Calculated properties

formula; space group; system; theory; remark; work function [eV]; experimental value
C40 NbSi2(0001) slab; -; 6.6 Å film; DFT (PBE); -; 4.07; NbSi2 (P6222): work function = 4.19 eV (298 K)
ordered Al0.5In1.5SbBi; Fmm2, orthorhombic; sheet, 1 layer; vdW-DF2; doubtful; 4.19; -